First-principles data

| Crystal | Space group | System | experiment | Theory | Remark | Result |
|---|---|---|---|---|---|---|
| Li4K4TeSe3 | Pm | - | - | DFT (r2SCAN) | - | formation energy -1.33 eV atom⁻¹ |
| CuScTe2 | P-42_1m | - | - | hybrid DFT (HSE06) | - | bulk elastic modulus 54 GPa |
| LiYSTe | R-3m | - | - | DFT (PBEsol) | without LO-TO splitting | maximum zone-center phonon frequency (no LO-TO splitting) 315 cm^-1 |
| Zn2PdNiAs2 | P-4m2 | -0.75% uniaxial strain along [100] | - | hybrid DFT (HSE06) | - | theoretical Eg 0.00 eV |
| 15R-ZnS | - | - | ZnS (sphalerite, F-43m): band gap 3.6 eV (at Γ) | DFT (LDA) | - | theoretical Eg 1.91 eV |
| gamma-Ni2SiO4 | - | -1.5% biaxial strain in the (111) plane | Ni2SiO4 (spinel, Fd-3m): a = 8.02 Å (high-pressure form); unstrained Ni2SiO4 (spinel, Fd-3m): density 5.35 g/cm³ (298 K, X-ray) | hybrid DFT (HSE06) | - | cell length a 8.001 Å; volumetric mass density 5.436 g/cm³; average nearest-neighbor distance ⟨dNN⟩ 1.761 Å; shortest Si nearest-neighbour distance 1.647 Å; largest Si–ligand distance in the first coordination shell 1.650 Å; lattice strain perpendicular to the (111) planes 1.254 % |
| CoZr2Si2 | C2/m | -1% uniaxial strain along [100] | - | GAM | - | electronic density of states near the Fermi level (within about 0.2 eV) 0.659 states/eV per atom; E_strain 1.390 meV/atom; uniaxial stress (tension positive) -2.738 GPa |
| GaTlMg2Li2O6 | C2 | +1.5% biaxial strain in the (001) plane, other dimensions held | - | DFT (r2SCAN) | - | static dielectric constant ε0 22.7 |
| LuGa3SiGe3O14 | C2/m | - | - | SevenNet-0 (machine-learned potential) | - | bulk elastic modulus 192 GPa |
| HgZn2CdSeTe3 | Cm | +2% biaxial strain in the (001) plane | - | DFT (r2SCAN) | without LO-TO splitting | maximum zone-center phonon frequency (no LO-TO splitting) 176 cm^-1 |
| Sn4Ca | I4/mmm | - | - | MS1 | - | formation energy -0.17 eV atom⁻¹ |
| BiAgSrBa | F-43m | +3% biaxial strain in the (111) plane | - | hybrid DFT (HSE06) | - | theoretical Eg 0.22 eV |
| LaYGaSn | Amm2 | - | - | hybrid DFT (HSE06) | - | V/N 28.1 Å^3/atom |
| Mg3HgO4 | P3m1 | - | - | DFT (PBEsol) | doubtful: the gap is so narrow that the bands may be inverted | orientationally averaged effective hole mass (harmonic average) 0.580 mₑ |
| Al4MgAs4Se | R3m | - | - | B3PW91 | - | theoretical Eg 2.54 eV |
| Pt4Ti3 | I4/mmm | - | - | DFT (PBEsol) | - | bulk elastic modulus 196 GPa |
| ZnAg2GeTe4 | I-42m | - | - | DFT (PBEsol) | - | C33 64.63 GPa; C44 22.60 GPa; polycrystalline Poisson's ratio ν (Hill average) 0.356; isotropic aggregate VP 3.397 km/s; speed of sound (shear waves, polycrystal) 1.607 km/s; Debye temperature from elastic constants 173.7 K |
| Sc2GeS4 | R-3m | - | - | HSE06+D3(BJ) | - | V/N 21.5 Å^3/atom |
| Ca3IrC4 | C2/m | - | - | hybrid DFT (HSE06) | - | bulk elastic modulus 71 GPa |
| Ni3La2Ge | P-6m2 | - | - | DFT (r2SCAN) | - | ρ(300 K) 39.3 uOhm cm |
| TaNi | P4/nmm | - | - | EAM (force field) | - | V/N 14.2 Å^3/atom |
| ScS | P6_3/mmc | - | - | hybrid DFT (HSE06) | - | electronic density of states near the Fermi level (within about 0.2 eV) 0.376 states/eV per atom; ⟨vF⟩ 5.988 10⁵ m/s |
| Ta2KNaS4 | P-3m1 | - | - | TASK | - | orientationally averaged effective hole mass (harmonic average) 0.614 mₑ |
| Pt2RhTa | P4/mmm | - | - | DFT (PBEsol) | - | formation energy -0.70 eV atom⁻¹ |
| W3MoN4 | Pm | - | - | DFT (r2SCAN) | doubtful | ρ(300 K) 67.3 uOhm cm |
| Al4SiO8 | C2/m | - | Al4SiO8 (mullite, Pbam): bulk modulus 166.5 GPa (single crystal, 298 K, derived from single-crystal elastic constants, resonant ultrasound spectroscopy) | MACE-MPA-0 (machine-learned potential) | - | bulk elastic modulus 187 GPa |
| LaSeF | P-6m2 | - | - | DFT (PBEsol) | doubtful | static dielectric constant ε0 17.5 |
| InGa2AlSb2As2 | Cm | - | - | DFT (LDA) | - | bulk elastic modulus 60 GPa |
| GaCoRuHf | F-43m | - | - | HSEsol | - | bulk elastic modulus 223 GPa |
| PbMn4Sr2Ge3 | Amm2 | - | - | PET-OMat-S (machine-learned potential) | without LO-TO splitting | maximum zone-center phonon frequency (no LO-TO splitting) 245 cm^-1 |
| GaRbH4 | F-43m | - | - | vdW-DF-cx | - | formation energy -0.26 eV atom⁻¹ |
| AlAuSe2 | Pccm | - | - | r2SCAN+rVV10+SOC | - | orientationally averaged effective hole mass (harmonic average) 0.317 mₑ |